{"formula": "Ga1 P1 Se2 Te2", "sg": "P1, no. 1", "xc": "DFT (PBEsol)", "elastic Debye temperature [K]": 171.0}
{"formula": "(1 0 0)-oriented alpha-Sr2VO4 surface", "sg": "I4/mmm, no. 139", "case": "3.8-Å-thick slab", "xc": "hybrid DFT (HSE06)", "remark": "doubtful", "electron affinity [eV]": 1.44}
{"formula": "(1 0 0)-oriented Ir1 Ru3 surface", "sg": "Pmmn, no. 59", "case": "4.3-Å-thick slab", "xc": "MS-B86bl", "density of states within about 0.2 eV of the Fermi level [states/eV per atom]": 1.482}
{"formula": "NiFe", "sg": "P4/nmm", "case": "(100) surface, 3.7 Å film", "xc": "vdW-DF-cx", "remark": "doubtful: it includes the strain energy of another functional's geometry", "surface energy [J/m²]": 3.17}